DFT results

compound & space group & case & functional & total spin moment per cell [μ_B] & maximum spin magnetic moment on a single atom [μ_B] \\
\hline
orthorhombic O7 Sn2 Sr3 & Cmcm, orthorhombic & Mn substitutional on Sn, on 1 of 8 sublattice sites & mBEEF & 3 & 2.809 \\